Simulation summary

Crystal & Symmetry & Case & Method & Remark & Result \\
\hline
CsCl-type RuSi & Pm-3m & on the lattice of RuAl & GGA-PBEsol & - & Hill-averaged shear modulus GH 83.05 GPa; Hill-averaged Young's modulus 218.8 GPa; C11 418.6 GPa; C12 89.97 GPa; C44 50.62 GPa \\
trigonal Ga6P2AsSb3 & #156 & - & GGA-PBEsol & doubtful & Hill-averaged shear modulus GH 37.22 GPa; Hill-averaged Young's modulus 92.99 GPa; C11 116.4 GPa; C12 36.21 GPa; C13 30.32 GPa; C33 129.4 GPa \\
hexagonal vanadium palladium silicide VPdSi & #189 & - & PET-OMat-S (machine-learned potential) & not the ground state & Hill-averaged shear modulus GH 69.45 GPa; Hill-averaged Young's modulus 181.5 GPa; C11 252.6 GPa; C12 107.9 GPa; C13 131.9 GPa; C33 176.4 GPa \\
In3GaAs3Sb & Amm2 & - & r2SCAN+D3(BJ)-ATM & - & Hill-averaged shear modulus GH 28.33 GPa; Hill-averaged Young's modulus 72.76 GPa; ν (Hill average) 0.284; empirical-model Hv 4.278 GPa; longitudinal wave velocity of the polycrystalline aggregate 4.107 km/s; vt (polycrystal) 2.256 km/s \\
tetragonal Pt-Zn-Sn compound Pt6ZnSn & #123 & - & PET-OMat-S (machine-learned potential) & - & Hill-averaged shear modulus GH 52.53 GPa; Hill-averaged Young's modulus 144.8 GPa; C11 281.3 GPa; C12 139.8 GPa; C13 176.4 GPa; C33 239.7 GPa \\
rhombohedral yttrium scandium gallium nitride Y2ScGaN4 & #166 & - & MACE-MPA-0 (machine-learned potential) & - & Hill-averaged shear modulus GH 87.01 GPa; Hill-averaged Young's modulus 223.8 GPa; C11 309.3 GPa; C12 120.7 GPa; C13 89.34 GPa; C33 354.5 GPa \\
cubic barium aluminum tantalum oxide Ba2AlTaO6 & #225 & - & GGA-PBEsol & - & Hill-averaged shear modulus GH 106.6 GPa; Hill-averaged Young's modulus 266.1 GPa; ν (Hill average) 0.247; longitudinal wave velocity of the polycrystalline aggregate 6.432 km/s; vt (polycrystal) 3.726 km/s \\
hexagonal yttrium indium gallium oxide YIn2GaO6 & #187 & - & MACE-MPA-0 (machine-learned potential) & - & Hill-averaged shear modulus GH 46.87 GPa; Hill-averaged Young's modulus 127.0 GPa; C11 219.8 GPa; C12 153.3 GPa; C13 91.22 GPa; C33 214.2 GPa \\